Computed values

PBEsol run on hydroxylated (101) face of α-cristobalite SiO₂ with 4.9 OH nm⁻² present as single silanols, band of the Hf-O stretch of O bonded to Hf and Mg (one mode per cell) at the reacting site after the step Mg-O-H* + Hf(NMe2)4 → Mg-O-Hf(NMe2)3* + HNMe2 (earlier: MgCp2 binds at O-H and loses Cp as CpH, then H2O replaces the grafted group's Cp with OH, releasing CpH), 1.6 nm² cell (remark: not checked against measurements; the product may have lower forms; rough, from few k-points) finished: absolute IR intensity A per cell (E ∥ surface, both directions summed) = 230 km/mol
rev-vdW-DF2 run on Si(001)-2×1 surface without adsorbates, band of the Si-Si stretch of SiH2 bonded to Cl and Si (mixed with the motion of the slab's own bonds; one mode per cell) at the reacting site after the step SiH3Cl(g) → SiH2Cl* + H* (at the two atoms of one dimer (bare Si and bare Si)), 2.4 nm² cell (remark: not checked against measurements; the product may have lower forms) finished: out-of-plane IR intensity per cell = 0.3 km/mol
rev-vdW-DF2 run on amorphous InGaZnO₄ slab bearing 6.9 OH per square nanometer of surface, band of the rock of CH3 bonded to Si (the 3rd highest in wavenumber of 3 such; one mode per cell) at the reacting site after the step O-H* + SiMe3(NMe2) → O-SiMe3* + HNMe2, 1.2 nm² cell (remark: not checked against measurements; one small patch, and a learned potential made the glass; the product may have lower forms) finished: out-of-plane IR intensity per cell = 0.0 km/mol
PBEsol run on amorphous Si₃N₄ with 4.3 NH₂/nm² and 4.3 NH/nm², band of the antisymmetric N-H stretch of NH2 bonded to Si (the lower in wavenumber of 2 such; one mode per cell) at the reacting site before the step N-H* + HfCl4 → N-HfCl3* + HCl, 1.2 nm² cell (remark: not checked against measurements; one small patch, and a learned potential made the glass) finished: out-of-plane IR intensity per cell = 0.9 km/mol